[r2SCAN+rVV10] monoclinic Li2Br3O2(ClO2) in Cm, #8: formation enthalpy = -0.59 eV atom⁻¹
[r2SCAN+D4] orthorhombic LiYbCl3 in Cmcm, #63: formation enthalpy = -2.45 eV atom⁻¹
[r²SCAN] cubic BaRhP in P213, #198: formation enthalpy = -1.13 eV atom⁻¹
[r²SCAN] tetragonal YbCoGa5 in P4/mmm, #123: formation enthalpy = -0.42 eV atom⁻¹
[r²SCAN] Sc2CI in P63/mmc: formation enthalpy = -0.90 eV atom⁻¹
[r2SCAN+rVV10] tetragonal SrZnPF in P4/nmm, #129: formation enthalpy = -2.14 eV atom⁻¹
[r2SCAN+rVV10] tetragonal ZnBeI4 in I-4, #82: formation enthalpy = -0.66 eV atom⁻¹
[r2SCAN+rVV10] K2TeCl6 in P21/c: formation enthalpy = -1.52 eV atom⁻¹
[r²SCAN] trigonal ScBe2P2 in P-3m1, #164: formation enthalpy = -0.82 eV atom⁻¹
[r²SCAN] rhombohedral Li2ZnGa3 in R-3m, #166: formation enthalpy = -0.19 eV atom⁻¹
[r2SCAN+rVV10] SD-Li2PO2N: formation enthalpy = -2.09 eV atom⁻¹
[r2SCAN+rVV10] trigonal BiNbSiO6 in P312, #149: formation enthalpy = -2.48 eV atom⁻¹
[r2SCAN+rVV10] Mg2HgTe3 in P3m1: formation enthalpy = -0.73 eV atom⁻¹
[r2SCAN+rVV10] rhombohedral CdGaI3 in R-3, #148: formation enthalpy = -0.49 eV atom⁻¹
[r2SCAN+D4] NO2ClF2 in P-1: formation enthalpy = -0.48 eV atom⁻¹
[r²SCAN] GeAs in I4mm: formation enthalpy = 0.09 eV atom⁻¹
[r2SCAN+rVV10] cubic Pb3InTe4 in Pm-3m, #221: formation enthalpy = -0.44 eV atom⁻¹
[r²SCAN] ScZrP in Pnma: formation enthalpy = -1.16 eV atom⁻¹
[r2SCAN+rVV10] Li5Ir2 in P4/mbm: formation enthalpy = -0.13 eV atom⁻¹
[r2SCAN+rVV10] monoclinic Ba2ThSnO6 in C2/m, #12: formation enthalpy = -3.13 eV atom⁻¹
[r2SCAN+D3] rhombohedral Lu2PtH2Se in R3m, #160: formation enthalpy = -1.10 eV atom⁻¹
[r2SCAN+rVV10] cubic ZnAl3Sb4 in P-43m, #215: formation enthalpy = -0.13 eV atom⁻¹
[r²SCAN] LiInSn4 in P4/mmm: formation enthalpy = 0.02 eV atom⁻¹
[r²SCAN] BaSrCd in I4mm: formation enthalpy = -0.25 eV atom⁻¹
[r²SCAN] orthorhombic NaAuGa in Imm2, #44: formation enthalpy = -0.35 eV atom⁻¹
[r²SCAN] orthorhombic Rb2ZrO3 (rubidium zirconate) in Cmcm, #63: formation enthalpy = -2.67 eV atom⁻¹
[r²SCAN] monoclinic Li2NbO3 in C2/m, #12: formation enthalpy = -2.54 eV atom⁻¹
[r²SCAN] orthorhombic SrZnO2 (strontium zinc oxide) in Cmcm, #63: formation enthalpy = -2.15 eV atom⁻¹
[r²SCAN] hexagonal Ba2Al2GeSi in P-6m2, #187: formation enthalpy = -0.52 eV atom⁻¹
[r²SCAN] monoclinic KCu4AsS4 in P21, #4: formation enthalpy = -0.47 eV atom⁻¹
[r²SCAN] hexagonal Li4O(O2) in P-6m2, #187: formation enthalpy = -1.62 eV atom⁻¹
[r2SCAN+rVV10] NaCuTiS3 in Cmcm: formation enthalpy = -1.23 eV atom⁻¹